DFT results

crystal & space group & case & method & remark & substitution energy [eV] \\
\hline
AlB2-type TiB$_{2}$ & - & point defect Sn$_\text{Ti}$, substitution level 1/8 & r2SCAN-L & - & 7.64 \\
Ba2MgAl3Ge4 & C222 & Cd substituting for Al (5-fold site), 1 in 9 & SOGGA & doubtful: it includes the strain energy of another functional's geometry & 0.08 \\
SrCa5Te6 & C2/m & Bi substituting for Te (site 1 of 2), 1 in 18 & r2SCAN+SOC & doubtful: it includes the strain energy of another functional's geometry & 2.71 \\
tetragonal Sr$_{8}$AuP$_{5}$ & No. 82 & point defect As$_\text{P}$ (site 2 of 2), substitution level 1/10 & SG4 & - & -0.12 \\
beta-As$_{2}$Te$_{3}$ & - & point defect Be$_\text{Te}$ (6-fold site), substitution level 1/21 & rVV10 & - & 2.56 \\
rhombohedral Ba$_{2}$AuO$_{2}$Cl & No. 166 & point defect I$_\text{Cl}$, substitution level 1/7 & BEEF-vdW & doubtful: it includes the strain energy of another functional's geometry & 1.22 \\
Ca3V2O8 & C2/m & W substituting for V, 1 in 8 & HSE06 hybrid DFT & doubtful: the cell isn't fully relaxed & 2.26 \\
cubic Mg$_{3}$ZnO$_{4}$ & No. 215 & point defect N$_\text{O}$, substitution level 1/16 & DFT (PBEsol) & - & 5.72 \\
cubic Ti$_{3}$AuH$_{3}$ & No. 223 & point defect Mo$_\text{Ti}$, substitution level 1/12 & PET-OMAD-S (machine-learned potential) & - & 1.13 \\
Sr3BSbO3 & P63/mmc & Ge substituting for Sb, 1 in 6 & HSE06 hybrid DFT & doubtful: it includes the strain energy of another functional's geometry & 2.53 \\
monoclinic LaThPt$_{4}$Si$_{4}$ & No. 12 & point defect Al$_\text{Si}$ (site 2 of 2), substitution level 1/12 & PET-OMat-S (machine-learned potential) & - & 0.01 \\
Ni3Al2 & Fdd2 & Pt substituting for Ni (site 1 of 2), 1 in 18 & r2SCAN meta-GGA & - & -0.64 \\
rhombohedral Ag$_{5}$Cu$_{2}$ & No. 166 & point defect Zn$_\text{Ag}$ (site 1 of 3), substitution level 1/20 & GAM & doubtful & -0.18 \\
rock salt InP & No. 225 & point defect W$_\text{In}$, substitution level 1/16 & PET-OMAD-S (machine-learned potential) & - & 0.49 \\
rhombohedral NiIn$_{2}$GeO$_{6}$ & No. 146 & point defect Al$_\text{Ge}$, substitution level 1/4 & r2SCAN+rVV10 & doubtful: it includes the strain energy of another functional's geometry & -2.20 \\
tetragonal Cs$_{2}$PbGeBr$_{6}$ & No. 139 & point defect Cl$_\text{Br}$, substitution level 1/18 & rev-vdW-DF2 & doubtful: it includes the strain energy of another functional's geometry & -0.21 \\
trigonal Ga$_{6}$P$_{5}$As & No. 157 & point defect Sn$_\text{P}$ (site 2 of 2), substitution level 1/15 & PBEsol+D3 & doubtful: it includes the strain energy of another functional's geometry & 1.92 \\
trigonal PdNiAgIn$_{2}$ & No. 156 & point defect Au$_\text{Pd}$ (next to 6 Ag, 2 In and 3 Ni), substitution level 1/6 & r2SCAN meta-GGA & - & 0.18 \\
GeGa2O4 & Ama2 & H substituting for O (site 1 of 3), 1 in 24 & SevenNet-0 (machine-learned potential) & - & 3.37 \\
trigonal Ti$_{6}$MnP$_{2}$ & No. 157 & point defect Hf$_\text{Ti}$ (12-fold site), substitution level 1/18 & r2SCAN meta-GGA & doubtful: the cells may differ in a second way, such as a distortion that only some of them made, so their differences needn't come from the stated change & 0.30 \\
wurtz-stannite Ag$_{2}$CdSiS$_{4}$ & - & point defect Hf$_\text{Cd}$, substitution level 1/4 & r2SCAN+D3(BJ) & doubtful: it includes the strain energy of another functional's geometry & 0.75 \\
tetragonal CdZn$_{3}$S$_{2}$Se$_{2}$ & No. 115 & point defect P$_\text{S}$, substitution level 1/8 & r2SCAN+D3(BJ) & - & 2.52 \\
tetragonal Hf$_{2}$Ge & No. 140 & point defect Zr$_\text{Hf}$, substitution level 1/16 & vdW-DF2 & doubtful: it includes the strain energy of another functional's geometry & -0.17 \\
Zr2WMoS8 & Pm & Hf substituting for Zr (site 2 of 2), 1 in 8 & rVV10 & - & 0.12 \\
monoclinic In$_{3}$Al$_{3}$P$_{5}$Sb & No. 6 & point defect Fe$_\text{Al}$ (site 3 of 3), substitution level 1/6 & HSE06 hybrid DFT & doubtful: it includes the strain energy of another functional's geometry & 1.56 \\
orthorhombic In$_{3}$AlAs$_{2}$Sb$_{2}$ & No. 38 & point defect Hg$_\text{In}$ (site 2 of 2), substitution level 1/12 & DFT (PBEsol) & - & 0.79 \\
tetragonal MgRu$_{2}$Ge$_{2}$ & No. 139 & point defect Pb$_\text{Mg}$, substitution level 1/5 & SevenNet-0 (machine-learned potential) & - & 1.16 \\
monoclinic NbMo$_{3}$S$_{7}$Se & No. 6 & point defect Bi$_\text{Mo}$ (next to 6 S), substitution level 1/6 & vdW-DF-cx & doubtful: it includes the strain energy of another functional's geometry & 5.31 \\
cubic Co$_{4}$InSe$_{8}$ & No. 216 & point defect Bi$_\text{In}$, substitution level 1/4 & PET-OMAD-S (machine-learned potential) & - & 1.29 \\
trirutile NiTa$_{2}$O$_{6}$ & - & point defect In$_\text{Ta}$, substitution level 1/8 & HSE06 hybrid DFT & doubtful: it includes the strain energy of another functional's geometry & 8.87 \\
tetragonal Mg$_{2}$Pd$_{5}$P$_{2}$ & No. 123 & point defect Au$_\text{Pd}$ (14-fold site), substitution level 1/20 & HSE06 hybrid DFT & - & 0.56 \\
cubic MgScZnIn & No. 216 & point defect Ag$_\text{Mg}$, substitution level 1/8 & r2SCAN+SOC & - & 0.18 \\